Calculated properties

Crystal  System  Method  Remark  Result
bare Pnma-NiSi(010) (shortest cell edge along b)  Pt atom (in C2H6Pt; bonded to 2 C, and to 2 Si and 2 Ni of the surface) of reacted Pt(MeCp)Me3 (split into C2H6Pt (on Ni and Si), C6H7 (on Ni and Si) and CH3 (on Si)), adsorbed at an areal density of 0.89/nm²  r2SCAN+rVV10  the thin slab distorts; the surface is metastable, as it has a lower form; other products may be lower  z coordinate relative to the highest non-hydrogen atom of the slab without adsorbate 1.3 Å
a-InGaZnO (In:Ga:Zn = 4:1:1)  O atom (bonded to 2 In and 1 Ga; 3.44 Å from the defect) at an O vacancy with one H 4.2 Å away (charge -1; as H on metal; the missing O was bonded to 1 In and 2 Ga; the metals nearest to the vacant site are Zn at 1.7 Å, In at 1.8 Å, In at 2.3 Å, In at 2.4 Å and Ga at 3.5 Å)  HSE06 on r2SCAN geometries  such values missed their lab check; a learned potential made the glass; metals trap two of the electrons, and in HSE06 such forms are almost never as stable as charge +1  ¹⁷O C_Q 5.60 MHz